Relaxed structures from a DFT study of Si3N4 (P31c); α-Si3N4-type structure, in tension along [0001]

They can include metastable forms, forms that only their symmetry keeps from distorting, and reference structures, such as a clean host or a free molecule. Many lattices were held, and may come from another functional.

The crystal (Si3N4), relaxed in r2SCAN with its tensile strain held at 1% and its other strains free:
{"group": "P31c", "cell": {"a": 7.733, "c": 5.673}, "sites": [["N", "2a", 0, 0, 0.4499], ["N", "2b", "1/3", "2/3", 0.6041], ["N", "6c", 0.003, 0.6854, 0.6959], ["N", "6c", 0.0454, 0.3904, 0.9305], ["Si", "6c", 0.0813, 0.5117, 0.6586], ["Si", "6c", 0.0857, 0.8321, 0.9493]]}

The crystal (Si3N4), relaxed in r2SCAN with its tensile strain held at 2.5% and its other strains free:
{"group": "P31c", "cell": {"a": 7.707, "c": 5.758}, "sites": [["N", "2a", 0, 0, 0.4489], ["N", "2b", "1/3", "2/3", 0.6065], ["N", "6c", 0.0025, 0.6856, 0.6953], ["N", "6c", 0.0454, 0.3908, 0.9306], ["Si", "6c", 0.0803, 0.5105, 0.6597], ["Si", "6c", 0.0848, 0.8309, 0.9484]]}

The crystal (Si3N4), relaxed in r2SCAN with its tensile strain held at 5% and its other strains free:
{"group": "P31c", "cell": {"a": 7.665, "c": 5.898}, "sites": [["N", "2a", 0, 0, 0.4473], ["N", "2b", "1/3", "2/3", 0.6102], ["N", "6c", 0.0016, 0.6861, 0.6942], ["N", "6c", 0.0457, 0.3918, 0.9307], ["Si", "6c", 0.0787, 0.5087, 0.6613], ["Si", "6c", 0.0835, 0.8291, 0.947]]}

The crystal (Si3N4), relaxed in r2SCAN with its tensile strain held at 7.5% and its other strains free:
{"group": "P31c", "cell": {"a": 7.624, "c": 6.039}, "sites": [["N", "2a", 0, 0, 0.4461], ["N", "2b", "1/3", "2/3", 0.613], ["N", "6c", 0.0007, 0.6866, 0.6933], ["N", "6c", 0.0462, 0.3932, 0.9308], ["Si", "6c", 0.0772, 0.5073, 0.6626], ["Si", "6c", 0.0825, 0.8275, 0.9459]]}

The crystal (Si3N4), relaxed in r2SCAN with its tensile strain held at 10% and its other strains free:
{"group": "P31c", "cell": {"a": 7.582, "c": 6.179}, "sites": [["N", "2a", 0, 0, 0.4447], ["N", "2b", "1/3", "2/3", 0.6159], ["N", "6c", 0.0002, 0.6872, 0.1926], ["N", "6c", 0.0468, 0.3945, 0.9308], ["Si", "6c", 0.0757, 0.5059, 0.6638], ["Si", "6c", 0.0816, 0.826, 0.945]]}

The crystal (Si3N4), relaxed in r2SCAN with its tensile strain held at 12.5% and its other strains free:
{"group": "P31c", "cell": {"a": 7.543, "c": 6.319}, "sites": [["N", "2a", 0, 0, 0.4444], ["N", "2b", "1/3", "2/3", 0.6178], ["N", "6c", 0.0012, 0.6886, 0.1919], ["N", "6c", 0.0478, 0.3964, 0.9308], ["Si", "6c", 0.0744, 0.5049, 0.6647], ["Si", "6c", 0.0812, 0.8247, 0.9443]]}

The crystal (Si3N4), relaxed in r2SCAN with its tensile strain held at 15% and its other strains free:
{"group": "P31c", "cell": {"a": 7.502, "c": 6.46}, "sites": [["N", "2a", 0, 0, 0.4442], ["N", "2b", "1/3", "2/3", 0.6197], ["N", "6c", 0.0026, 0.6901, 0.1913], ["N", "6c", 0.0486, 0.3982, 0.9306], ["Si", "6c", 0.073, 0.5039, 0.6654], ["Si", "6c", 0.0809, 0.8235, 0.9438]]}

The crystal (Si3N4), relaxed in r2SCAN with its tensile strain held at 17.5% and its other strains free:
{"group": "P31c", "cell": {"a": 7.464, "c": 6.6}, "sites": [["N", "2a", 0, 0, 0.4435], ["N", "2b", "1/3", "2/3", 0.6216], ["N", "6c", 0.004, 0.6916, 0.1906], ["N", "6c", 0.0497, 0.4003, 0.9305], ["Si", "6c", 0.0717, 0.5032, 0.6661], ["Si", "6c", 0.0809, 0.8225, 0.9434]]}

The crystal (Si3N4), relaxed in r2SCAN with its tensile strain held at 20% and its other strains free:
{"group": "P31c", "cell": {"a": 7.421, "c": 6.741}, "sites": [["N", "2a", 0, 0, 0.4415], ["N", "2b", "1/3", "2/3", 0.6245], ["N", "6c", 0.0057, 0.6929, 0.1899], ["N", "6c", 0.05, 0.4013, 0.9302], ["Si", "6c", 0.0701, 0.502, 0.667], ["Si", "6c", 0.0807, 0.8213, 0.9432]]}

The crystal (Si3N4), relaxed in r2SCAN with its tensile strain held at 22.5% and its other strains free:
{"group": "P31c", "cell": {"a": 7.378, "c": 6.881}, "sites": [["N", "2a", 0, 0, 0.4411], ["N", "2b", "1/3", "2/3", 0.6263], ["N", "6c", 0.0081, 0.6947, 0.1894], ["N", "6c", 0.0508, 0.4033, 0.9295], ["Si", "6c", 0.0686, 0.5012, 0.667], ["Si", "6c", 0.0811, 0.8203, 0.9439]]}

The crystal (Si3N4), relaxed in r2SCAN with its tensile strain held at 27.5% and its other strains free:
{"group": "P31c", "cell": {"a": 7.293, "c": 7.162}, "sites": [["N", "2a", 0, 0, 0.4421], ["N", "2b", "1/3", "2/3", 0.6323], ["N", "6c", 0.0151, 0.6995, 0.1832], ["N", "6c", 0.0502, 0.407, 0.9275], ["Si", "6c", 0.0647, 0.4998, 0.6666], ["Si", "6c", 0.0846, 0.8205, 0.9502]]}

The crystal (Si3N4), relaxed in r2SCAN with its tensile strain held at 30% and its other strains free:
{"group": "P31c", "cell": {"a": 7.26, "c": 7.302}, "sites": [["N", "2a", 0, 0, 0.4414], ["N", "2b", "1/3", "2/3", 0.6356], ["N", "6c", 0.0201, 0.7028, 0.1789], ["N", "6c", 0.049, 0.4092, 0.9261], ["Si", "6c", 0.0627, 0.5001, 0.6661], ["Si", "6c", 0.089, 0.8231, 0.9556]]}

The crystal (Si3N4), relaxed in r2SCAN with its tensile strain held at 25% and its other strains free:
{"group": "P31c", "cell": {"a": 7.339, "c": 7.022}, "sites": [["N", "2a", 0, 0, 0.4416], ["N", "2b", "1/3", "2/3", 0.6288], ["N", "6c", 0.0111, 0.6969, 0.1866], ["N", "6c", 0.0508, 0.4053, 0.9294], ["Si", "6c", 0.0667, 0.5005, 0.6668], ["Si", "6c", 0.0825, 0.8202, 0.946]]}

The crystal (Si3N4), relaxed in PBEsol with its tensile strain held at 1% and its other strains free:
{"group": "P31c", "cell": {"a": 7.757, "c": 5.692}, "sites": [["N", "2a", 0, 0, 0.4503], ["N", "2b", "1/3", "2/3", 0.603], ["N", "6c", 0.0035, 0.685, 0.6961], ["N", "6c", 0.0452, 0.3897, 0.9304], ["Si", "6c", 0.0818, 0.5108, 0.6585], ["Si", "6c", 0.0852, 0.8316, 0.9496]]}

The crystal (Si3N4), relaxed in PBEsol with its tensile strain held at 2.5% and its other strains free:
{"group": "P31c", "cell": {"a": 7.73, "c": 5.777}, "sites": [["N", "2a", 0, 0, 0.4492], ["N", "2b", "1/3", "2/3", 0.6055], ["N", "6c", 0.0031, 0.6853, 0.6954], ["N", "6c", 0.0452, 0.3901, 0.9304], ["Si", "6c", 0.0808, 0.5095, 0.6596], ["Si", "6c", 0.0842, 0.8303, 0.9486]]}

The crystal (Si3N4), relaxed in PBEsol with its tensile strain held at 5% and its other strains free:
{"group": "P31c", "cell": {"a": 7.686, "c": 5.918}, "sites": [["N", "2a", 0, 0, 0.4476], ["N", "2b", "1/3", "2/3", 0.6088], ["N", "6c", 0.0024, 0.6858, 0.6944], ["N", "6c", 0.0456, 0.3912, 0.9307], ["Si", "6c", 0.0792, 0.5076, 0.6612], ["Si", "6c", 0.0828, 0.8283, 0.9473]]}

The crystal (Si3N4), relaxed in PBEsol with its tensile strain held at 7.5% and its other strains free:
{"group": "P31c", "cell": {"a": 7.641, "c": 6.059}, "sites": [["N", "2a", 0, 0, 0.446], ["N", "2b", "1/3", "2/3", 0.6122], ["N", "6c", 0.0017, 0.6864, 0.6933], ["N", "6c", 0.0461, 0.3925, 0.9309], ["Si", "6c", 0.0775, 0.5057, 0.6629], ["Si", "6c", 0.0815, 0.8264, 0.9459]]}

The crystal (Si3N4), relaxed in PBEsol with its tensile strain held at 10% and its other strains free:
{"group": "P31c", "cell": {"a": 7.595, "c": 6.199}, "sites": [["N", "2a", 0, 0, 0.445], ["N", "2b", "1/3", "2/3", 0.6139], ["N", "6c", 0.0005, 0.6866, 0.6927], ["N", "6c", 0.0472, 0.3945, 0.9311], ["Si", "6c", 0.0763, 0.5043, 0.6639], ["Si", "6c", 0.0807, 0.8246, 0.945]]}

The crystal (Si3N4), relaxed in PBEsol with its tensile strain held at 12.5% and its other strains free:
{"group": "P31c", "cell": {"a": 7.55, "c": 6.34}, "sites": [["N", "2a", 0, 0, 0.4441], ["N", "2b", "1/3", "2/3", 0.6156], ["N", "6c", 0.0007, 0.6876, 0.192], ["N", "6c", 0.0483, 0.3965, 0.9313], ["Si", "6c", 0.0749, 0.503, 0.665], ["Si", "6c", 0.08, 0.8229, 0.9441]]}

The crystal (Si3N4), relaxed in PBEsol with its tensile strain held at 15% and its other strains free:
{"group": "P31c", "cell": {"a": 7.506, "c": 6.481}, "sites": [["N", "2a", 0, 0, 0.4429], ["N", "2b", "1/3", "2/3", 0.619], ["N", "6c", 0.0017, 0.689, 0.1912], ["N", "6c", 0.0489, 0.3979, 0.931], ["Si", "6c", 0.0731, 0.5015, 0.6661], ["Si", "6c", 0.0794, 0.8214, 0.9434]]}

The crystal (Si3N4), relaxed in PBEsol with its tensile strain held at 17.5% and its other strains free:
{"group": "P31c", "cell": {"a": 7.46, "c": 6.622}, "sites": [["N", "2a", 0, 0, 0.4422], ["N", "2b", "1/3", "2/3", 0.6212], ["N", "6c", 0.0032, 0.6905, 0.1906], ["N", "6c", 0.0497, 0.3998, 0.9307], ["Si", "6c", 0.0714, 0.5002, 0.6669], ["Si", "6c", 0.079, 0.82, 0.9431]]}

The crystal (Si3N4), relaxed in PBEsol with its tensile strain held at 20% and its other strains free:
{"group": "P31c", "cell": {"a": 7.413, "c": 6.763}, "sites": [["N", "2a", 0, 0, 0.4416], ["N", "2b", "1/3", "2/3", 0.6228], ["N", "6c", 0.0051, 0.6921, 0.1899], ["N", "6c", 0.051, 0.4021, 0.9307], ["Si", "6c", 0.07, 0.499, 0.6676], ["Si", "6c", 0.0788, 0.8185, 0.9426]]}

The crystal (Si3N4), relaxed in PBEsol with its tensile strain held at 22.5% and its other strains free:
{"group": "P31c", "cell": {"a": 7.362, "c": 6.904}, "sites": [["N", "2a", 0, 0, 0.4412], ["N", "2b", "1/3", "2/3", 0.6248], ["N", "6c", 0.0078, 0.694, 0.1898], ["N", "6c", 0.0516, 0.4041, 0.9297], ["Si", "6c", 0.0681, 0.4976, 0.6677], ["Si", "6c", 0.0788, 0.817, 0.9431]]}

The crystal (Si3N4), relaxed in PBEsol with its tensile strain held at 25% and its other strains free:
{"group": "P31c", "cell": {"a": 7.307, "c": 7.045}, "sites": [["N", "2a", 0, 0, 0.4407], ["N", "2b", "1/3", "2/3", 0.6273], ["N", "6c", 0.011, 0.6962, 0.1883], ["N", "6c", 0.0522, 0.4065, 0.9295], ["Si", "6c", 0.066, 0.496, 0.6684], ["Si", "6c", 0.079, 0.8154, 0.9434]]}

The crystal (Si3N4), relaxed in PBEsol with its tensile strain held at 30% and its other strains free:
{"group": "P31c", "cell": {"a": 7.171, "c": 7.327}, "sites": [["N", "2a", 0, 0, 0.4404], ["N", "2b", "1/3", "2/3", 0.6336], ["N", "6c", 0.0216, 0.7024, 0.1835], ["N", "6c", 0.0518, 0.4115, 0.9275], ["Si", "6c", 0.06, 0.4917, 0.669], ["Si", "6c", 0.0809, 0.8124, 0.9477]]}

The crystal (Si3N4), relaxed in PBEsol with its tensile strain held at 27.5% and its other strains free:
{"group": "P31c", "cell": {"a": 7.242, "c": 7.186}, "sites": [["N", "2a", 0, 0, 0.4408], ["N", "2b", "1/3", "2/3", 0.6304], ["N", "6c", 0.0165, 0.6993, 0.1861], ["N", "6c", 0.0518, 0.4088, 0.9283], ["Si", "6c", 0.063, 0.494, 0.6682], ["Si", "6c", 0.0801, 0.814, 0.946]]}

The crystal (Si3N4), relaxed in PBEsol with its tensile strain held at 32.5% and its other strains free, with forces of up to 0.13 eV/Å left:
{"group": "P31c", "cell": {"a": 7.04, "c": 7.467}, "sites": [["N", "2a", 0, 0, 0.4405], ["N", "2b", "1/3", "2/3", 0.6367], ["N", "6c", 0.0359, 0.7095, 0.1799], ["N", "6c", 0.0504, 0.4157, 0.9209], ["Si", "6c", 0.0547, 0.4875, 0.6737], ["Si", "6c", 0.0835, 0.8096, 0.9521]]}

The crystal (Si3N4), relaxed in RPBE with its tensile strain held at 1% and its other strains free:
{"group": "P31c", "cell": {"a": 7.828, "c": 5.743}, "sites": [["N", "2a", 0, 0, 0.4494], ["N", "2b", "1/3", "2/3", 0.6045], ["N", "6c", 0.004, 0.6858, 0.6951], ["N", "6c", 0.0456, 0.3905, 0.9312], ["Si", "6c", 0.0819, 0.5116, 0.6593], ["Si", "6c", 0.0857, 0.8321, 0.9488]]}

The crystal (Si3N4), relaxed in RPBE with its tensile strain held at 2.5% and its other strains free:
{"group": "P31c", "cell": {"a": 7.802, "c": 5.828}, "sites": [["N", "2a", 0, 0, 0.4482], ["N", "2b", "1/3", "2/3", 0.6071], ["N", "6c", 0.0035, 0.686, 0.6944], ["N", "6c", 0.0454, 0.3908, 0.9312], ["Si", "6c", 0.0809, 0.5103, 0.6604], ["Si", "6c", 0.0847, 0.8309, 0.9478]]}

The crystal (Si3N4), relaxed in RPBE with its tensile strain held at 5% and its other strains free:
{"group": "P31c", "cell": {"a": 7.761, "c": 5.97}, "sites": [["N", "2a", 0, 0, 0.4468], ["N", "2b", "1/3", "2/3", 0.6103], ["N", "6c", 0.0027, 0.6865, 0.6935], ["N", "6c", 0.0458, 0.3919, 0.9313], ["Si", "6c", 0.0794, 0.5087, 0.6619], ["Si", "6c", 0.0836, 0.8292, 0.9466]]}

The crystal (Si3N4), relaxed in RPBE with its tensile strain held at 7.5% and its other strains free:
{"group": "P31c", "cell": {"a": 7.719, "c": 6.112}, "sites": [["N", "2a", 0, 0, 0.4455], ["N", "2b", "1/3", "2/3", 0.613], ["N", "6c", 0.0018, 0.6869, 0.6926], ["N", "6c", 0.0464, 0.3932, 0.9315], ["Si", "6c", 0.0779, 0.5073, 0.6634], ["Si", "6c", 0.0827, 0.8276, 0.9454]]}

The crystal (Si3N4), relaxed in RPBE with its tensile strain held at 10% and its other strains free:
{"group": "P31c", "cell": {"a": 7.679, "c": 6.255}, "sites": [["N", "2a", 0, 0, 0.4447], ["N", "2b", "1/3", "2/3", 0.6156], ["N", "6c", 0.0009, 0.6874, 0.6921], ["N", "6c", 0.047, 0.3947, 0.9312], ["Si", "6c", 0.0765, 0.5061, 0.6642], ["Si", "6c", 0.082, 0.8262, 0.9447]]}

The crystal (Si3N4), relaxed in RPBE with its tensile strain held at 12.5% and its other strains free:
{"group": "P31c", "cell": {"a": 7.639, "c": 6.397}, "sites": [["N", "2a", 0, 0, 0.4434], ["N", "2b", "1/3", "2/3", 0.6178], ["N", "6c", 0, 0.6877, 0.1911], ["N", "6c", 0.0479, 0.3963, 0.9315], ["Si", "6c", 0.0751, 0.505, 0.6655], ["Si", "6c", 0.0815, 0.8249, 0.9438]]}

The crystal (Si3N4), relaxed in RPBE with its tensile strain held at 15% and its other strains free:
{"group": "P31c", "cell": {"a": 7.6, "c": 6.539}, "sites": [["N", "2a", 0, 0, 0.4434], ["N", "2b", "1/3", "2/3", 0.6197], ["N", "6c", 0.0016, 0.6893, 0.1911], ["N", "6c", 0.0488, 0.3982, 0.9308], ["Si", "6c", 0.074, 0.5043, 0.6658], ["Si", "6c", 0.0814, 0.8238, 0.9436]]}

The crystal (Si3N4), relaxed in RPBE with its tensile strain held at 17.5% and its other strains free:
{"group": "P31c", "cell": {"a": 7.56, "c": 6.681}, "sites": [["N", "2a", 0, 0, 0.4432], ["N", "2b", "1/3", "2/3", 0.6214], ["N", "6c", 0.0032, 0.6907, 0.1907], ["N", "6c", 0.0496, 0.3999, 0.9304], ["Si", "6c", 0.0727, 0.5034, 0.6663], ["Si", "6c", 0.0814, 0.8227, 0.9435]]}

The crystal (Si3N4), relaxed in RPBE with its tensile strain held at 20% and its other strains free:
{"group": "P31c", "cell": {"a": 7.522, "c": 6.823}, "sites": [["N", "2a", 0, 0, 0.4418], ["N", "2b", "1/3", "2/3", 0.6238], ["N", "6c", 0.0046, 0.6922, 0.1892], ["N", "6c", 0.0504, 0.4017, 0.9306], ["Si", "6c", 0.0711, 0.5026, 0.6675], ["Si", "6c", 0.0815, 0.8218, 0.9431]]}

The crystal (Si3N4), relaxed in RPBE with its tensile strain held at 22.5% and its other strains free:
{"group": "P31c", "cell": {"a": 7.482, "c": 6.965}, "sites": [["N", "2a", 0, 0, 0.4413], ["N", "2b", "1/3", "2/3", 0.6259], ["N", "6c", 0.0067, 0.6938, 0.1881], ["N", "6c", 0.0511, 0.4034, 0.9303], ["Si", "6c", 0.0696, 0.5018, 0.6681], ["Si", "6c", 0.0818, 0.821, 0.9435]]}

The crystal (Si3N4), relaxed in RPBE with its tensile strain held at 27.5% and its other strains free:
{"group": "P31c", "cell": {"a": 7.402, "c": 7.25}, "sites": [["N", "2a", 0, 0, 0.4437], ["N", "2b", "1/3", "2/3", 0.6317], ["N", "6c", 0.0153, 0.699, 0.1808], ["N", "6c", 0.0499, 0.4071, 0.9266], ["Si", "6c", 0.0657, 0.5009, 0.6664], ["Si", "6c", 0.0868, 0.8224, 0.9534]]}

The crystal (Si3N4), relaxed in RPBE with its tensile strain held at 26.88% and its other strains free:
{"group": "P31c", "cell": {"a": 7.41, "c": 7.214}, "sites": [["N", "2a", 0, 0, 0.4425], ["N", "2b", "1/3", "2/3", 0.6305], ["N", "6c", 0.0143, 0.6982, 0.1822], ["N", "6c", 0.0504, 0.4067, 0.9273], ["Si", "6c", 0.0662, 0.5009, 0.6667], ["Si", "6c", 0.0856, 0.8217, 0.9517]]}

The crystal (Si3N4), relaxed in RPBE with its tensile strain held at 26.25% and its other strains free:
{"group": "P31c", "cell": {"a": 7.421, "c": 7.179}, "sites": [["N", "2a", 0, 0, 0.4424], ["N", "2b", "1/3", "2/3", 0.63], ["N", "6c", 0.0128, 0.6974, 0.1838], ["N", "6c", 0.0505, 0.4061, 0.9283], ["Si", "6c", 0.0667, 0.501, 0.6667], ["Si", "6c", 0.0848, 0.8214, 0.9494]]}

The crystal (Si3N4), relaxed in RPBE with its tensile strain held at 25.62% and its other strains free:
{"group": "P31c", "cell": {"a": 7.434, "c": 7.143}, "sites": [["N", "2a", 0, 0, 0.4422], ["N", "2b", "1/3", "2/3", 0.6292], ["N", "6c", 0.0113, 0.6966, 0.1848], ["N", "6c", 0.0505, 0.4055, 0.9291], ["Si", "6c", 0.0673, 0.5012, 0.6665], ["Si", "6c", 0.0842, 0.8214, 0.9482]]}

The crystal (Si3N4), relaxed in RPBE with its tensile strain held at 25% and its other strains free:
{"group": "P31c", "cell": {"a": 7.441, "c": 7.108}, "sites": [["N", "2a", 0, 0, 0.4422], ["N", "2b", "1/3", "2/3", 0.6287], ["N", "6c", 0.0105, 0.6961, 0.1856], ["N", "6c", 0.0507, 0.4052, 0.9292], ["Si", "6c", 0.0676, 0.5012, 0.6669], ["Si", "6c", 0.0834, 0.8211, 0.9469]]}

The crystal (Si3N4), relaxed in RPBE with its tensile strain held at 24.28% and its other strains free:
{"group": "P31c", "cell": {"a": 7.454, "c": 7.067}, "sites": [["N", "2a", 0, 0, 0.4419], ["N", "2b", "1/3", "2/3", 0.6278], ["N", "6c", 0.0094, 0.6954, 0.1864], ["N", "6c", 0.0507, 0.4046, 0.9296], ["Si", "6c", 0.0682, 0.5014, 0.667], ["Si", "6c", 0.0831, 0.8212, 0.9462]]}
